DFT-r2SCAN gives Ba2Mg3 (space group Fdd2) an E$_{form}$ of -0.03 eV atom⁻¹.
r²SCAN+U+rVV10 gives Ti$_3$PoCl$_7$ (space group P3m1) a calculated smallest direct band-gap energy E$_g$,dir of 1.23 eV and a calculated band gap with SOC of 0.92 eV.
DFT-HSE06 gives C9H12CuN4O6 (space group P-1) a calculated smallest direct band-gap energy E$_g$,dir of 4.04 eV.
DFT-r2SCAN gives Zn$_3$AgSc$_4$ (space group R-3m) a R at λ = 450 nm of 45 %, a R at λ = 550 nm of 45 %, a R at λ = 633 nm of 47 % and a R at λ = 650 nm of 47 %.
DFT-r2SCAN gives Co$_2$CsS$_2$ (space group I4/mmm) a λ$_{dip}$ (reflectance) of 670 nm and a reflectance at the dip of 22 %.
DFT-r2SCAN gives MoMnSb (space group F-43m) a R at λ = 450 nm of 47 %, a R at λ = 550 nm of 50 %, a R at λ = 633 nm of 51 % and a R at λ = 650 nm of 52 %.
r²SCAN+rVV10 predicts that KHoS2 (space group R-3m) has an E$_{form}$ of -2.21 eV atom⁻¹.
DFT-r2SCAN gives LiBa2NpO6 (space group C2/m) an energy distance from the lowest conduction band to the next of 1.02 eV, an effective mass of a hole (m*$_h$) of 3.7 mₑ, a hole DOS effective mass of 11 mₑ, a valence band effective density of states N$_v$ at 300 K of 9.7e+20 cm⁻³ and a VB1–VB2 splitting of 0.00 eV.
r²SCAN+U+rVV10 predicts that Sn$_2$TiCsCl$_8$ (space group P-1) has a V/N of 29.2 Å3/atom.
DFT-r2SCAN gives La3InSn3 (space group C2/m) an elastic constant C$_{11}$ of 108 GPa, an elastic constant C$_{12}$ of 39.5 GPa, an elastic constant C$_{13}$ of 18.4 GPa, an elastic constant C$_{22}$ of 90.6 GPa, an elastic constant C$_{23}$ of 53.8 GPa and an elastic constant C$_{33}$ of 97.7 GPa.
DFT-r2SCAN gives AuPd$_3$Am$_2$Si$_4$ (space group P-4m2) an Am 6d electron count per atom (filled states) of 2.2, a barycentre of the filled part of the Am 6d band referenced to the Fermi energy of -3.43 eV, an Am 5f electron count per atom (filled states) of 6.6, a barycentre of the filled part of the Am 5f band referenced to the Fermi energy of -0.57 eV, a Pd 4d electron count per atom (filled states) of 9.2 and a barycentre of the filled part of the Pd 4d band referenced to the Fermi energy of -3.70 eV.
DFT-r2SCAN gives ZnCuMn$_4$C$_2$ (space group P-6m2) a m(Cu) of 0.12 μB, a m(Zn) of -0.10 μB and a m(C) of -0.28 μB.
DFT-r2SCAN gives NiSr$_4$ (space group Pm-3m) an ε″ (interband, 3 eV) of 3.9 and an ε″ (interband, 5 eV) of 1.3.
DFT-r2SCAN gives ZrRh$_2$Na$_2$O$_6$ (space group C2/m) a convex hull distance ΔE$_{hull}$ of 74 meV/atom, a crystal binding energy relative to isolated atoms of 5.18 eV atom⁻¹ and a mass density of 5.43 g/cc.
DFT-r2SCAN gives CuNi$_4$Zr (space group F-43m) a V/N of 12.3 Å3/atom.
r²SCAN+rVV10 predicts that Pa$_2$La$_2$Te$_7$ (space group Imm2) has an unsigned on-site spin magnetic moment (Pa, w/ SOC) of 0.80 μB and a net spin magnetisation including spin-orbit coupling of 1.78 μB per formula unit.